## Li2Ti5Se8 in Cm
r²SCAN results
magnetic moment: 0.01 μB per atom

## K2Na2VMo3O12 in P4mm
r²SCAN results
magnetic moment: 0.00 μB per atom

## Na2Pa2Ta2O11 in C2/c
r2SCANh results
magnetic moment: 0.00 μB per atom

## Ba3Ru2P4 in P41212
r²SCAN results
magnetic moment: 0.00 μB per atom

## InHf3N5 in P-1
r²SCAN results
magnetic moment: 0.00 μB per atom

## HoGaBr6 in P21/c
r2SCAN+rVV10 results
remark: 4f moments left out
magnetic moment: 0.00 μB per atom

## TmCrGe in Amm2
r²SCAN results
remark: 4f moments left out
magnetic moment: 0.00 μB per atom

## TmPtScO5 in P3m1
r²SCAN results
remark: 4f moments left out
magnetic moment: 0.00 μB per atom